Simulation summary

1. BaTe$_{2}$F$_{10}$ [C2/c, no. 15], H interstitial, optimal growth conditions for forming the defect: r2SCAN+rVV10 with HSE06 band edges defect formation energy of the +1 charge state for E$_{F}$ at the valence band edge -1.90 eV, defect formation energy of the 0 charge state for E$_{F}$ at the valence band edge 2.19 eV, defect formation energy of the -1 charge state for E$_{F}$ at the valence band edge 5.92 eV
2. Ag3AuSe2 [I4132], Br on Se's site, in the growth that favours it most: r2SCAN with HSE06 band edges defect formation energy of the +1 charge state for E$_{F}$ at the valence band edge 0.46 eV, defect formation energy of the 0 charge state for E$_{F}$ at the valence band edge 1.34 eV